First-principles data

With N12, we obtain for a film, in (100) orientation, of Al8Ru (~13 Å thick ({110} of the parent cubic lattice), outermost Al replaced by Ga) a work function of 3.9 eV.
Calculations on ordered Zr0.25Ti0.75V2 in P3m1, No. 156 with r²SCAN yield a density of states within about 0.4 eV of the Fermi level of 1.799 states/eV per atom.
With GGA-PBEsol, we obtain for a Fe_{Al} center in L21 AlRu2Nb (1 of 8 replaced) a substitution energy of 2.4 eV.
With r²SCAN, we obtain for a neutral V_{O} center (site 1 of 3) in ordered KTa0.5Nb0.5O3 in Imm2, No. 44 (30-site supercell) (remark: doubtful: the moment doesn't fit the electron count, so bands are partly filled on this k-mesh) a net spin moment of the cell of 0.868 μB and a largest spin moment on one atom of 0.067 μB.
With HSEsol, we obtain for the (11-20) surface of MgZn3SSe3 in P3m1 (6.0 Å film) a computed band gap of 3.4 eV.
Calculations on Ba2Mg4GaSn3 in C222 with r2SCAN+SOC yield a density of states within about 0.4 eV of the Fermi level of 0.328 states/eV per atom.
Calculations on a (101) film of ScAgAs2 (about 11 Å thick (on the ordered crystal's own axes), with Pd for the outermost Ag) with r²SCAN yield a density of states within about 0.2 eV of the Fermi level of 0.415 states/eV per atom.
With r²SCAN, we obtain for Hf2ScPt2Ag3 in Amm2 a volume of 19 Å³ per atom.
With PET-OMAD-S+D3(BJ) (machine-learned potential), we obtain for Si2Ge3C3 in Cm an energy of formation of 0.3 eV per atom.
With GGA-PBEsol, we obtain for In2GaP2As in P-3m1 a bulk modulus of 83 GPa.
Calculations on CdLiPSe4 in I-4, No. 82 with DFT-LDA yield a mean electron mass of 0.31 electron masses.
Calculations on a neutral Li_{i} center in ordered HfSe0.5Te1.5 in P-3m1, No. 164 (36-atom cell, chemical potentials of the pure elements) with SCAN+rVV10 yield a defect formation energy of -1.4 eV.
With DD-RSH-CAM, we obtain for Hf substituting for Y in YCuO3 in Pnma (1 in 8) a computed gap between filled and empty levels of 0.420 eV, a net spin moment of the cell of 1 μB and a largest spin moment on one atom of 0.676 μB.
Calculations on the ScFrSe2 (11-20) surface in P63/mmc, No. 194 (6.0 Å thick film) with vdW-DF2 yield an ionization potential of 4.0 eV.
With BEEF-vdW, we obtain for a neutral N_{i} center in Fe4LaSr3O12 in Im-3m, No. 229 (40-atom cell, chemical potentials of the pure elements) (remark: doubtful: it includes the strain energy of another functional's geometry) a defect formation energy of 6.0 eV.
Calculations on Fe3C in Pnma, No. 62 with r²SCAN (remark: doubtful: it includes the strain energy of another functional's geometry) yield an energy of formation of 0.2 eV per atom. In the lab, Fe3C (Pnma) shows a formation enthalpy of 5 kcal/mol, or 0.0542 eV/atom (298 K).